Relaxed structures from a DFT study of Ge at the (11-24)[1-100] symmetric tilt grain boundary in hcp Ru

They can include metastable forms and reference structures, such as a clean host or a free molecule. Learned potentials proposed many of the starting structures, and made any amorphous part.

A periodic cell (1 Ge and 119 Ru atoms), relaxed in r2SCAN with the first 20 atoms held:
120
Lattice="4.6836 -6.8859 0 4.6836 6.8859 0 0 0 25.7668" pbc="T T T"
Ru 4.286 -2.728 0
Ru 2.739 0.715 0
Ru 7.423 0.715 0
Ru 4.286 4.158 0
Ru 5.076 -5.179 1.162
Ru 1.949 -1.736 1.162
Ru 6.634 -1.736 1.162
Ru 5.076 1.707 1.162
Ru 4.274 -0.718 1.78
Ru 2.751 2.725 1.78
Ru 7.434 2.725 1.78
Ru 4.275 6.168 1.78
Ru 4.274 -0.718 23.987
Ru 2.751 2.725 23.987
Ru 7.434 2.725 23.987
Ru 4.275 6.168 23.987
Ru 5.076 -5.179 24.605
Ru 1.949 -1.736 24.605
Ru 6.634 -1.736 24.605
Ru 5.076 1.707 24.605
Ru 5.043 -3.053 2.617
Ru 1.981 0.39 2.617
Ru 6.665 0.391 2.617
Ru 5.043 3.834 2.618
Ru 4.253 -5.434 3.556
Ru 2.768 -1.992 3.562
Ru 7.454 -1.989 3.56
Ru 4.257 1.45 3.561
Ru 5.073 -0.926 4.335
Ru 1.952 2.516 4.334
Ru 6.635 2.517 4.335
Ru 5.072 5.96 4.336
Ru 4.297 -3.312 5.189
Ru 2.725 0.13 5.189
Ru 7.409 0.122 5.197
Ru 4.298 3.57 5.195
Ru 5.078 -5.681 6.01
Ru 1.947 -2.24 6.011
Ru 6.626 -2.243 6.012
Ru 5.076 1.203 6.013
Ru 4.287 -1.193 6.878
Ru 2.736 2.254 6.862
Ru 7.42 2.255 6.872
Ru 4.291 5.698 6.875
Ru 5.058 -3.565 7.687
Ru 1.957 -0.118 7.7
Ru 6.642 -0.119 7.697
Ru 5.067 3.322 7.68
Ru 4.291 -5.958 8.558
Ru 2.731 -2.506 8.565
Ru 7.414 -2.514 8.553
Ru 4.292 0.934 8.556
Ru 5.103 -1.435 9.325
Ru 1.912 2.013 9.324
Ru 6.591 2.011 9.324
Ru 5.105 5.451 9.335
Ru 2.718 -0.403 10.249
Ru 4.321 3.082 10.229
Ru 4.324 -3.824 10.269
Ru 7.391 -0.345 10.274
Ru 5.017 -6.201 11.094
Ru 1.918 -2.715 11.12
Ru 6.602 -2.686 11.066
Ru 5.103 0.697 11.097
Ru 4.291 -1.716 11.726
Ge 2.704 1.738 11.669
Ru 7.408 1.769 11.732
Ru 4.264 5.163 11.721
Ru 5.115 -4.17 12.892
Ru 1.943 -0.707 12.926
Ru 6.633 -0.723 12.892
Ru 5.058 2.734 12.929
Ru 4.286 -1.72 14.049
Ru 2.736 1.714 14.025
Ru 7.42 1.731 14.048
Ru 4.292 5.161 14.047
Ru 1.932 -2.738 14.65
Ru 5.086 -6.183 14.661
Ru 6.623 -2.734 14.668
Ru 5.102 0.701 14.66
Ru 4.324 -3.841 15.51
Ru 2.698 -0.396 15.508
Ru 7.389 -0.4 15.503
Ru 4.324 3.031 15.51
Ru 5.112 -1.457 16.442
Ru 1.922 1.989 16.428
Ru 6.602 1.984 16.446
Ru 5.11 5.428 16.444
Ru 4.295 -5.969 17.218
Ru 2.732 -2.524 17.22
Ru 7.415 -2.523 17.22
Ru 4.3 0.921 17.221
Ru 5.07 -3.583 18.063
Ru 1.961 -0.136 18.07
Ru 6.644 -0.137 18.073
Ru 5.068 3.308 18.071
Ru 4.29 -1.204 18.894
Ru 2.736 2.236 18.89
Ru 7.422 2.237 18.894
Ru 4.29 5.681 18.892
Ru 5.082 -5.693 19.759
Ru 1.95 -2.251 19.759
Ru 6.633 -2.252 19.759
Ru 5.08 1.191 19.761
Ru 4.304 -3.324 20.576
Ru 2.725 0.119 20.577
Ru 7.41 0.121 20.579
Ru 4.301 3.562 20.578
Ru 5.074 -0.936 21.43
Ru 1.954 2.507 21.43
Ru 6.638 2.508 21.43
Ru 5.074 5.949 21.429
Ru 4.257 -5.443 22.207
Ru 2.771 -2 22.208
Ru 7.454 -2 22.208
Ru 4.256 1.443 22.208
Ru 6.665 0.387 23.15
Ru 5.045 3.83 23.149
Ru 5.046 -3.055 23.15
Ru 1.981 0.387 23.15

A periodic cell (1 Ge and 120 Ru atoms), relaxed in r2SCAN with the first 20 atoms held:
121
Lattice="4.6836 -6.8859 0 4.6836 6.8859 0 0 0 25.7668" pbc="T T T"
Ru 4.286 -2.728 0
Ru 2.739 0.715 0
Ru 7.423 0.715 0
Ru 4.286 4.158 0
Ru 5.076 -5.179 1.162
Ru 1.949 -1.736 1.162
Ru 6.634 -1.736 1.162
Ru 5.076 1.707 1.162
Ru 4.274 -0.718 1.78
Ru 2.751 2.725 1.78
Ru 7.434 2.725 1.78
Ru 4.275 6.168 1.78
Ru 4.274 -0.718 23.987
Ru 2.751 2.725 23.987
Ru 7.434 2.725 23.987
Ru 4.275 6.168 23.987
Ru 5.076 -5.179 24.605
Ru 1.949 -1.736 24.605
Ru 6.634 -1.736 24.605
Ru 5.076 1.707 24.605
Ru 5.043 -3.055 2.603
Ru 1.982 0.387 2.605
Ru 6.666 0.387 2.605
Ru 5.043 3.83 2.604
Ru 4.253 -5.44 3.54
Ru 2.769 -1.996 3.542
Ru 7.454 -1.997 3.542
Ru 4.253 1.445 3.541
Ru 5.073 -0.933 4.311
Ru 1.95 2.51 4.312
Ru 6.635 2.512 4.311
Ru 5.073 5.952 4.316
Ru 4.299 -3.322 5.158
Ru 2.722 0.124 5.161
Ru 7.41 0.121 5.162
Ru 4.299 3.566 5.163
Ru 5.079 -5.698 5.979
Ru 1.946 -2.251 5.982
Ru 6.628 -2.249 5.98
Ru 5.082 1.189 5.972
Ru 4.29 -1.203 6.827
Ru 2.729 2.248 6.824
Ru 7.425 2.24 6.827
Ru 4.287 5.678 6.842
Ru 5.063 -3.584 7.644
Ru 1.958 -0.133 7.664
Ru 6.641 -0.13 7.652
Ru 5.069 3.309 7.653
Ru 4.291 -5.972 8.497
Ru 2.736 -2.5 8.506
Ru 7.408 -2.519 8.51
Ru 4.279 0.919 8.45
Ru 5.094 -1.458 9.276
Ru 1.9 1.981 9.257
Ru 6.644 2.025 9.258
Ru 5.105 5.423 9.296
Ru 4.319 -3.871 10.204
Ru 2.696 -0.397 10.222
Ru 7.403 -0.383 10.218
Ru 4.312 3.054 10.197
Ru 5.145 0.695 10.831
Ru 5.076 -6.206 11.041
Ru 1.918 -2.747 11.073
Ru 6.6 -2.711 11.052
Ru 4.275 -1.823 11.673
Ru 7.417 1.728 11.707
Ru 2.626 1.827 11.665
Ru 4.267 5.148 11.7
Ru 5.052 -4.183 12.885
Ru 1.88 -0.749 12.884
Ru 6.65 -0.748 12.884
Ge 4.143 0.336 12.884
Ru 5.115 2.768 12.884
Ru 4.278 -1.822 14.094
Ru 7.42 1.729 14.059
Ru 2.628 1.828 14.101
Ru 4.268 5.148 14.067
Ru 5.076 -6.205 14.728
Ru 1.921 -2.747 14.694
Ru 6.604 -2.71 14.715
Ru 5.145 0.696 14.937
Ru 2.698 -0.396 15.545
Ru 7.405 -0.381 15.55
Ru 4.319 -3.87 15.564
Ru 4.312 3.055 15.57
Ru 5.094 -1.457 16.492
Ru 1.901 1.982 16.509
Ru 6.645 2.025 16.508
Ru 5.106 5.425 16.472
Ru 4.292 -5.972 17.271
Ru 2.737 -2.499 17.261
Ru 7.408 -2.519 17.257
Ru 4.28 0.918 17.317
Ru 5.063 -3.582 18.121
Ru 1.96 -0.132 18.104
Ru 6.643 -0.13 18.116
Ru 5.069 3.31 18.113
Ru 4.29 -1.204 18.94
Ru 2.729 2.249 18.942
Ru 7.425 2.241 18.94
Ru 4.288 5.677 18.925
Ru 5.08 -5.697 19.788
Ru 1.948 -2.251 19.785
Ru 6.63 -2.248 19.787
Ru 5.082 1.19 19.794
Ru 4.301 -3.323 20.61
Ru 2.721 0.124 20.607
Ru 7.409 0.121 20.605
Ru 4.301 3.565 20.605
Ru 5.073 -0.933 21.455
Ru 1.951 2.51 21.455
Ru 6.636 2.513 21.456
Ru 5.073 5.952 21.451
Ru 4.254 -5.442 22.226
Ru 2.77 -1.997 22.225
Ru 7.455 -1.998 22.226
Ru 4.254 1.444 22.226
Ru 5.044 -3.055 23.163
Ru 1.981 0.387 23.162
Ru 6.665 0.387 23.162
Ru 5.045 3.83 23.162

A periodic cell (1 Ge and 119 Ru atoms), relaxed in r2SCAN with the first 20 atoms held:
120
Lattice="4.6836 -6.8859 0 4.6836 6.8859 0 0 0 25.7668" pbc="T T T"
Ru 4.286 -2.728 0
Ru 2.739 0.715 0
Ru 7.423 0.715 0
Ru 4.286 4.158 0
Ru 5.076 -5.179 1.162
Ru 1.949 -1.736 1.162
Ru 6.634 -1.736 1.162
Ru 5.076 1.707 1.162
Ru 4.274 -0.718 1.78
Ru 2.751 2.725 1.78
Ru 7.434 2.725 1.78
Ru 4.275 6.168 1.78
Ru 4.274 -0.718 23.987
Ru 2.751 2.725 23.987
Ru 7.434 2.725 23.987
Ru 4.275 6.168 23.987
Ru 5.076 -5.179 24.605
Ru 1.949 -1.736 24.605
Ru 6.634 -1.736 24.605
Ru 5.076 1.707 24.605
Ru 5.043 -3.054 2.617
Ru 1.981 0.387 2.618
Ru 6.665 0.388 2.615
Ru 5.043 3.831 2.617
Ru 4.254 -5.437 3.557
Ru 2.77 -1.993 3.557
Ru 7.453 -1.996 3.558
Ru 4.255 1.448 3.558
Ru 5.072 -0.931 4.335
Ru 1.952 2.512 4.335
Ru 6.635 2.514 4.334
Ru 5.071 5.956 4.332
Ru 4.298 -3.317 5.186
Ru 2.726 0.125 5.189
Ru 7.408 0.127 5.183
Ru 4.299 3.568 5.186
Ru 5.078 -5.691 6.004
Ru 1.945 -2.251 6.01
Ru 6.63 -2.246 6.007
Ru 5.078 1.19 6.012
Ru 4.289 -1.198 6.876
Ru 2.733 2.243 6.871
Ru 7.42 2.245 6.87
Ru 4.288 5.686 6.872
Ru 5.063 -3.572 7.691
Ru 1.957 -0.129 7.691
Ru 6.638 -0.13 7.684
Ru 5.066 3.311 7.691
Ru 4.297 -5.955 8.538
Ru 2.729 -2.514 8.548
Ru 7.415 -2.511 8.543
Ru 4.289 0.931 8.541
Ru 5.11 -1.447 9.329
Ru 1.911 2.011 9.333
Ru 6.602 1.994 9.322
Ru 5.105 5.432 9.316
Ru 7.397 -0.38 10.22
Ru 4.317 -3.839 10.268
Ru 2.69 -0.389 10.257
Ru 4.317 3.044 10.27
Ru 5.087 -6.172 11.091
Ru 6.615 -2.757 11.092
Ru 1.911 -2.721 11.113
Ru 5.082 0.704 11.067
Ru 4.251 -1.734 11.723
Ru 2.732 1.719 11.726
Ru 7.411 1.736 11.726
Ru 4.294 5.18 11.726
Ru 5.082 -4.187 12.884
Ru 1.927 -0.711 12.884
Ge 6.553 -0.744 12.883
Ru 5.067 2.725 12.884
Ru 4.255 -1.73 14.043
Ru 2.737 1.721 14.04
Ru 7.415 1.737 14.042
Ru 4.298 5.183 14.04
Ru 5.089 -6.171 14.677
Ru 6.619 -2.755 14.676
Ru 1.915 -2.719 14.655
Ru 5.083 0.707 14.703
Ru 4.319 -3.837 15.5
Ru 2.693 -0.387 15.511
Ru 7.4 -0.378 15.547
Ru 4.319 3.045 15.498
Ru 5.112 -1.445 16.44
Ru 1.914 2.013 16.433
Ru 6.605 1.996 16.445
Ru 5.107 5.435 16.452
Ru 4.299 -5.954 17.229
Ru 2.731 -2.512 17.219
Ru 7.417 -2.51 17.224
Ru 4.291 0.932 17.227
Ru 5.064 -3.57 18.075
Ru 1.96 -0.128 18.076
Ru 6.64 -0.128 18.083
Ru 5.066 3.314 18.075
Ru 4.292 -1.197 18.892
Ru 2.734 2.244 18.896
Ru 7.421 2.246 18.897
Ru 4.29 5.686 18.897
Ru 5.08 -5.689 19.762
Ru 1.948 -2.25 19.757
Ru 6.632 -2.245 19.761
Ru 5.079 1.192 19.755
Ru 4.301 -3.317 20.582
Ru 2.726 0.126 20.579
Ru 7.408 0.127 20.584
Ru 4.302 3.569 20.583
Ru 5.074 -0.931 21.432
Ru 1.954 2.512 21.432
Ru 6.636 2.514 21.433
Ru 5.073 5.956 21.435
Ru 4.255 -5.437 22.21
Ru 2.771 -1.994 22.211
Ru 7.454 -1.996 22.209
Ru 4.256 1.448 22.208
Ru 5.045 -3.054 23.15
Ru 1.982 0.387 23.149
Ru 6.665 0.389 23.152
Ru 5.045 3.831 23.15

A periodic cell (1 Ge and 119 Ru atoms), relaxed in r2SCAN with the first 20 atoms held:
120
Lattice="4.6836 -6.8859 0 4.6836 6.8859 0 0 0 25.7668" pbc="T T T"
Ru 4.286 -2.728 0
Ru 2.739 0.715 0
Ru 7.423 0.715 0
Ru 4.286 4.158 0
Ru 5.076 -5.179 1.162
Ru 1.949 -1.736 1.162
Ru 6.634 -1.736 1.162
Ru 5.076 1.707 1.162
Ru 4.274 -0.718 1.78
Ru 2.751 2.725 1.78
Ru 7.434 2.725 1.78
Ru 4.275 6.168 1.78
Ru 4.274 -0.718 23.987
Ru 2.751 2.725 23.987
Ru 7.434 2.725 23.987
Ru 4.275 6.168 23.987
Ru 5.076 -5.179 24.605
Ru 1.949 -1.736 24.605
Ru 6.634 -1.736 24.605
Ru 5.076 1.707 24.605
Ru 5.044 -3.054 2.618
Ru 1.984 0.39 2.618
Ru 6.667 0.392 2.614
Ru 5.044 3.835 2.616
Ru 4.257 -5.431 3.554
Ru 2.772 -1.991 3.554
Ru 7.455 -1.993 3.556
Ru 4.259 1.452 3.555
Ru 5.077 -0.935 4.343
Ru 1.954 2.512 4.333
Ru 6.64 2.508 4.344
Ru 5.077 5.959 4.33
Ru 4.305 -3.315 5.189
Ru 2.729 0.129 5.185
Ru 7.414 0.126 5.186
Ru 4.307 3.574 5.186
Ru 5.08 -5.691 6.009
Ru 1.949 -2.243 6.002
Ru 6.635 -2.243 6.006
Ru 5.083 1.199 6.008
Ru 4.294 -1.186 6.864
Ru 2.741 2.251 6.862
Ru 7.424 2.251 6.868
Ru 4.304 5.695 6.859
Ru 5.074 -3.561 7.691
Ru 1.963 -0.115 7.701
Ru 6.648 -0.131 7.697
Ru 5.077 3.315 7.698
Ru 4.303 -5.951 8.546
Ru 2.74 -2.507 8.536
Ru 7.415 -2.499 8.516
Ru 4.304 0.949 8.538
Ru 5.118 -1.434 9.301
Ru 1.917 1.985 9.318
Ru 6.616 2.012 9.326
Ru 5.117 5.437 9.314
Ru 2.705 -0.396 10.238
Ru 7.395 -0.374 10.213
Ru 4.32 -3.83 10.261
Ru 4.352 3.052 10.262
Ru 5.1 -6.163 11.109
Ru 1.936 -2.735 11.101
Ru 5.11 0.714 11.106
Ge 6.644 -2.801 11.189
Ru 4.284 -1.672 11.733
Ru 2.754 1.694 11.721
Ru 7.43 1.724 11.726
Ru 4.302 5.212 11.725
Ru 1.955 -0.742 12.836
Ru 5.087 -4.157 12.93
Ru 6.621 -0.733 12.899
Ru 5.091 2.716 12.898
Ru 2.722 1.739 14.05
Ru 7.416 1.72 14.047
Ru 4.285 -1.727 14.06
Ru 4.266 5.156 14.053
Ru 5.088 -6.189 14.669
Ru 1.933 -2.74 14.667
Ru 6.615 -2.742 14.723
Ru 5.087 0.7 14.671
Ru 4.31 -3.847 15.515
Ru 2.695 -0.394 15.493
Ru 7.377 -0.401 15.512
Ru 4.318 3.038 15.514
Ru 1.909 1.988 16.45
Ru 6.591 1.987 16.446
Ru 5.108 5.428 16.442
Ru 5.103 -1.448 16.459
Ru 4.291 -5.967 17.224
Ru 2.725 -2.519 17.224
Ru 7.41 -2.521 17.235
Ru 4.286 0.924 17.227
Ru 5.06 -3.578 18.08
Ru 1.955 -0.134 18.079
Ru 6.638 -0.13 18.083
Ru 5.061 3.309 18.078
Ru 4.284 -1.205 18.899
Ru 2.731 2.239 18.899
Ru 7.416 2.239 18.894
Ru 4.286 5.682 18.897
Ru 5.075 -5.695 19.761
Ru 1.943 -2.252 19.762
Ru 6.626 -2.253 19.765
Ru 5.074 1.192 19.763
Ru 4.298 -3.323 20.583
Ru 2.721 0.12 20.582
Ru 7.405 0.121 20.584
Ru 4.298 3.564 20.582
Ru 5.07 -0.934 21.436
Ru 1.951 2.509 21.435
Ru 6.635 2.508 21.434
Ru 5.071 5.952 21.434
Ru 4.254 -5.442 22.21
Ru 2.768 -1.999 22.21
Ru 7.453 -1.999 22.211
Ru 4.254 1.443 22.209
Ru 5.044 -3.055 23.152
Ru 1.981 0.387 23.152
Ru 6.664 0.388 23.152
Ru 5.044 3.831 23.152

A periodic cell (1 Ge and 119 Ru atoms), relaxed in r2SCAN with the first 20 atoms held:
120
Lattice="4.6836 -6.8859 0 4.6836 6.8859 0 0 0 25.7668" pbc="T T T"
Ru 4.286 -2.728 0
Ru 2.739 0.715 0
Ru 7.423 0.715 0
Ru 4.286 4.158 0
Ru 5.076 -5.179 1.162
Ru 1.949 -1.736 1.162
Ru 6.634 -1.736 1.162
Ru 5.076 1.707 1.162
Ru 4.274 -0.718 1.78
Ru 2.751 2.725 1.78
Ru 7.434 2.725 1.78
Ru 4.275 6.168 1.78
Ru 4.274 -0.718 23.987
Ru 2.751 2.725 23.987
Ru 7.434 2.725 23.987
Ru 4.275 6.168 23.987
Ru 5.076 -5.179 24.605
Ru 1.949 -1.736 24.605
Ru 6.634 -1.736 24.605
Ru 5.076 1.707 24.605
Ru 5.044 -3.053 2.615
Ru 1.98 0.392 2.619
Ru 6.664 0.387 2.621
Ru 5.045 3.827 2.627
Ru 4.257 -5.435 3.559
Ru 2.771 -1.986 3.559
Ru 7.452 -1.985 3.561
Ru 4.252 1.456 3.561
Ru 5.078 -0.924 4.328
Ru 1.955 2.514 4.343
Ru 6.636 2.518 4.342
Ru 5.073 5.961 4.335
Ru 4.298 -3.307 5.19
Ru 2.715 0.127 5.181
Ru 7.413 0.13 5.178
Ru 4.3 3.573 5.196
Ru 5.079 -5.672 6.021
Ru 1.944 -2.246 6.016
Ru 6.63 -2.24 6.011
Ru 5.079 1.187 6.029
Ru 4.274 -1.175 6.835
Ru 2.729 2.257 6.872
Ru 7.426 2.264 6.875
Ru 4.288 5.698 6.874
Ru 5.075 -3.587 7.687
Ru 1.958 -0.122 7.7
Ru 6.653 -0.1 7.679
Ru 5.076 3.343 7.714
Ru 7.425 -2.531 8.542
Ru 4.286 0.965 8.531
Ru 4.285 -5.955 8.557
Ru 2.713 -2.514 8.566
Ge 5.14 -1.421 9.265
Ru 1.914 1.99 9.328
Ru 6.596 1.992 9.328
Ru 5.109 5.449 9.337
Ru 4.312 -3.841 10.291
Ru 2.683 -0.375 10.282
Ru 7.411 -0.369 10.297
Ru 4.334 3.055 10.273
Ru 5.097 -6.184 11.102
Ru 6.643 -2.759 11.127
Ru 1.933 -2.718 11.125
Ru 5.108 0.726 11.14
Ru 4.345 -1.68 11.679
Ru 2.742 1.753 11.732
Ru 7.418 1.755 11.732
Ru 4.288 5.167 11.735
Ru 5.083 -4.17 12.893
Ru 1.943 -0.712 12.912
Ru 6.641 -0.723 12.909
Ru 5.086 2.712 12.873
Ru 4.277 -1.735 14.019
Ru 2.734 1.719 14.054
Ru 7.426 1.716 14.053
Ru 4.293 5.17 14.053
Ru 5.095 -6.181 14.67
Ru 1.936 -2.741 14.656
Ru 6.619 -2.737 14.661
Ru 5.089 0.699 14.659
Ru 4.327 -3.843 15.5
Ru 2.709 -0.408 15.503
Ru 7.385 -0.406 15.508
Ru 4.324 3.04 15.501
Ru 5.109 -1.46 16.427
Ru 1.915 1.982 16.447
Ru 6.597 1.983 16.443
Ru 5.113 5.428 16.446
Ru 4.295 -5.965 17.222
Ru 2.73 -2.524 17.219
Ru 7.414 -2.524 17.22
Ru 4.295 0.92 17.218
Ru 5.067 -3.578 18.073
Ru 1.96 -0.137 18.074
Ru 6.64 -0.136 18.073
Ru 5.065 3.308 18.073
Ru 4.29 -1.207 18.887
Ru 2.737 2.237 18.894
Ru 7.419 2.236 18.892
Ru 4.289 5.68 18.893
Ru 5.079 -5.696 19.759
Ru 1.948 -2.254 19.758
Ru 6.632 -2.252 19.759
Ru 5.078 1.19 19.759
Ru 4.301 -3.324 20.577
Ru 2.725 0.118 20.577
Ru 7.408 0.12 20.578
Ru 4.302 3.562 20.579
Ru 5.073 -0.936 21.43
Ru 1.954 2.507 21.431
Ru 6.637 2.507 21.431
Ru 5.073 5.95 21.431
Ru 4.256 -5.443 22.208
Ru 2.771 -2 22.208
Ru 7.454 -2 22.209
Ru 4.256 1.442 22.208
Ru 5.045 -3.056 23.15
Ru 1.981 0.388 23.151
Ru 6.664 0.387 23.15
Ru 5.045 3.83 23.151

A periodic cell (1 Ge and 119 Ru atoms), relaxed in r2SCAN with the first 20 atoms held:
120
Lattice="4.6836 -6.8859 0 4.6836 6.8859 0 0 0 25.7668" pbc="T T T"
Ru 4.286 -2.728 0
Ru 2.739 0.715 0
Ru 7.423 0.715 0
Ru 4.286 4.158 0
Ru 5.076 -5.179 1.162
Ru 1.949 -1.736 1.162
Ru 6.634 -1.736 1.162
Ru 5.076 1.707 1.162
Ru 4.274 -0.718 1.78
Ru 2.751 2.725 1.78
Ru 7.434 2.725 1.78
Ru 4.275 6.168 1.78
Ru 4.274 -0.718 23.987
Ru 2.751 2.725 23.987
Ru 7.434 2.725 23.987
Ru 4.275 6.168 23.987
Ru 5.076 -5.179 24.605
Ru 1.949 -1.736 24.605
Ru 6.634 -1.736 24.605
Ru 5.076 1.707 24.605
Ru 5.047 -3.052 2.614
Ru 1.983 0.391 2.614
Ru 6.668 0.39 2.615
Ru 5.045 3.833 2.613
Ru 4.262 -5.439 3.564
Ru 2.774 -2 3.562
Ru 7.458 -1.997 3.558
Ru 4.257 1.447 3.557
Ru 5.078 -0.931 4.335
Ru 1.961 2.509 4.336
Ru 6.642 2.509 4.337
Ru 5.078 5.954 4.338
Ru 4.307 -3.319 5.193
Ru 2.735 0.123 5.186
Ru 7.416 0.122 5.184
Ru 4.31 3.567 5.19
Ru 5.088 -5.691 6.007
Ru 1.957 -2.245 6.007
Ru 6.638 -2.244 6.008
Ru 5.081 1.198 6.003
Ru 4.3 -1.199 6.88
Ru 7.433 2.239 6.877
Ru 2.747 2.258 6.887
Ru 4.301 5.687 6.867
Ru 5.081 -3.566 7.692
Ru 1.977 -0.124 7.688
Ru 6.65 -0.111 7.67
Ru 5.07 3.316 7.685
Ru 4.309 -5.954 8.534
Ru 7.436 -2.54 8.543
Ru 2.753 -2.5 8.561
Ru 4.306 0.928 8.554
Ru 5.116 -1.452 9.349
Ru 1.92 1.988 9.33
Ru 6.6 2.022 9.304
Ru 5.151 5.41 9.313
Ge 7.394 -0.379 10.194
Ru 4.344 -3.83 10.268
Ru 2.71 -0.406 10.269
Ru 4.346 3.033 10.27
Ru 5.131 -6.167 11.114
Ru 1.932 -2.741 11.129
Ru 5.064 0.686 11.124
Ru 6.637 -2.731 11.207
Ru 4.279 -1.732 11.74
Ru 2.75 1.706 11.714
Ru 7.441 1.684 11.696
Ru 4.25 5.17 11.694
Ru 5.074 -4.166 12.879
Ru 1.934 -0.724 12.893
Ru 5.077 2.745 12.89
Ru 6.614 -0.697 12.962
Ru 2.72 1.737 14.047
Ru 7.392 1.731 14.026
Ru 4.267 5.186 14.037
Ru 4.272 -1.71 14.063
Ru 5.08 -6.175 14.658
Ru 1.922 -2.729 14.657
Ru 6.601 -2.731 14.671
Ru 5.07 0.721 14.662
Ru 4.303 -3.844 15.498
Ru 2.686 -0.387 15.507
Ru 7.377 -0.39 15.521
Ru 4.313 3.056 15.503
Ru 1.9 1.995 16.446
Ru 6.586 1.993 16.439
Ru 5.099 5.435 16.439
Ru 5.097 -1.45 16.451
Ru 4.285 -5.958 17.219
Ru 2.721 -2.515 17.223
Ru 7.403 -2.517 17.222
Ru 4.283 0.93 17.222
Ru 5.055 -3.569 18.072
Ru 1.948 -0.13 18.073
Ru 6.632 -0.129 18.074
Ru 5.057 3.316 18.072
Ru 4.281 -1.198 18.896
Ru 2.727 2.244 18.894
Ru 7.41 2.245 18.893
Ru 4.281 5.687 18.891
Ru 5.072 -5.689 19.76
Ru 1.941 -2.246 19.76
Ru 6.624 -2.247 19.761
Ru 5.072 1.197 19.76
Ru 4.296 -3.319 20.578
Ru 2.718 0.125 20.578
Ru 7.403 0.125 20.578
Ru 4.295 3.567 20.579
Ru 5.068 -0.932 21.431
Ru 1.949 2.511 21.431
Ru 6.632 2.51 21.431
Ru 5.069 5.953 21.43
Ru 4.252 -5.44 22.208
Ru 2.767 -1.997 22.208
Ru 7.451 -1.996 22.209
Ru 4.252 1.446 22.208
Ru 5.043 -3.054 23.15
Ru 1.979 0.389 23.151
Ru 6.663 0.389 23.151
Ru 5.042 3.831 23.15

A slab (1 Ge and 119 Ru atoms, net moment 4.4 μB), relaxed in r2SCAN with the first 20 atoms held:
120
Lattice="4.6836 -6.8859 0 4.6836 6.8859 0 0 0 37.31" pbc="T T F"
Ru 4.282 -0.715 16.455
Ru 2.748 2.728 16.455
Ru 7.431 2.728 16.455
Ru 4.282 6.171 16.455
Ru 5.079 -5.176 17.073
Ru 1.951 -1.733 17.073
Ru 6.635 -1.733 17.073
Ru 5.079 1.71 17.073
Ru 4.288 -2.728 18.237
Ru 2.741 0.715 18.237
Ru 7.425 0.715 18.237
Ru 4.289 4.158 18.237
Ru 5.077 -5.18 19.399
Ru 1.953 -1.737 19.399
Ru 6.638 -1.737 19.399
Ru 5.076 1.706 19.399
Ru 4.279 -0.718 20.015
Ru 2.751 2.725 20.015
Ru 7.434 2.725 20.015
Ru 4.279 6.168 20.015
Ru 2.737 1.693 6.522
Ru 7.445 1.719 6.53
Ru 4.302 5.191 6.502
Ru 5.079 -6.186 7.234
Ru 1.932 -2.821 7.279
Ru 6.688 -2.775 7.33
Ru 5.043 0.733 7.277
Ru 4.323 -3.805 8.005
Ru 2.745 -0.37 8.029
Ru 7.389 -0.368 8.001
Ru 4.302 3.095 7.981
Ru 5.05 -1.422 8.808
Ru 1.947 1.996 8.882
Ru 6.617 1.987 8.884
Ru 5.085 5.463 8.872
Ru 4.296 -5.933 9.683
Ru 2.744 -2.511 9.69
Ru 7.427 -2.516 9.717
Ru 4.294 0.927 9.699
Ru 5.077 -3.569 10.534
Ru 1.963 -0.136 10.542
Ru 6.632 -0.138 10.541
Ru 5.067 3.323 10.544
Ru 4.297 -1.187 11.354
Ru 2.737 2.248 11.378
Ru 7.418 2.243 11.367
Ru 4.296 5.704 11.371
Ru 5.084 -5.686 12.214
Ru 1.948 -2.251 12.212
Ru 6.627 -2.247 12.221
Ru 5.087 1.198 12.219
Ru 4.3 -3.31 13.05
Ru 2.73 0.122 13.045
Ru 7.412 0.131 13.053
Ru 4.301 3.57 13.051
Ru 5.074 -0.923 13.898
Ru 1.956 2.52 13.901
Ru 6.638 2.521 13.903
Ru 5.078 5.965 13.899
Ru 4.26 -5.43 14.677
Ru 2.77 -1.987 14.675
Ru 7.455 -1.986 14.681
Ru 4.259 1.459 14.678
Ru 5.049 -3.055 15.613
Ru 1.984 0.388 15.611
Ru 6.666 0.386 15.611
Ru 5.049 3.832 15.616
Ru 5.048 -3.055 20.855
Ru 1.983 0.388 20.855
Ru 6.668 0.389 20.855
Ru 5.046 3.832 20.856
Ru 4.259 -5.438 21.795
Ru 2.77 -1.994 21.798
Ru 7.455 -1.995 21.796
Ru 4.259 1.448 21.795
Ru 5.074 -0.932 22.577
Ru 1.955 2.51 22.579
Ru 6.64 2.513 22.574
Ru 5.075 5.953 22.578
Ru 4.304 -3.318 23.424
Ru 2.724 0.126 23.427
Ru 7.411 0.126 23.428
Ru 4.302 3.568 23.427
Ru 5.082 -5.685 24.246
Ru 1.946 -2.24 24.248
Ru 6.631 -2.238 24.243
Ru 5.085 1.204 24.238
Ru 4.295 -1.198 25.106
Ru 7.423 2.244 25.104
Ru 2.735 2.25 25.109
Ru 4.293 5.685 25.117
Ru 5.079 -3.583 25.933
Ru 1.953 -0.136 25.948
Ru 6.637 -0.137 25.94
Ru 5.073 3.309 25.942
Ru 4.292 0.925 26.748
Ru 4.3 -5.961 26.773
Ru 2.732 -2.507 26.774
Ru 7.412 -2.516 26.789
Ru 5.074 -1.438 27.599
Ru 1.943 1.999 27.596
Ru 6.648 2.015 27.582
Ru 5.08 5.432 27.62
Ru 4.29 -3.837 28.443
Ru 2.736 -0.397 28.467
Ru 7.423 -0.384 28.461
Ru 4.291 3.05 28.476
Ru 5.084 0.699 29.217
Ru 5.067 -6.209 29.331
Ru 1.987 -2.751 29.34
Ru 6.644 -2.73 29.339
Ru 7.42 1.758 30.032
Ru 4.316 -1.708 30.076
Ru 2.68 1.759 30.061
Ru 4.296 5.173 30.066
Ru 5.065 -4.114 30.82
Ru 1.933 -0.687 30.846
Ru 6.616 -0.62 30.847
Ru 5.112 2.747 30.863
Ge 4.18 0.353 31.606
